Computed values

1. V5W2Al [I4/mmm, tetragonal]: r2SCAN bulk modulus 218 GPa
2. Ti2Zn3Ga3 [Pmmm, orthorhombic]: r2SCAN colour CIELAB (L*) 77, colour CIELAB (a*) -3, colour CIELAB (b*) 3, colour CIELAB (C*) 5